orthorhombic BaCd₂ in Imma | r²SCAN | ħω_ph at 50% of cumulative ρ(77 K): 6.5 meV